Cd2YbSb2 [P-3m1]; PBEsol+SOC (remark: 4f levels left out); calculated energy band gap: 0.0 eV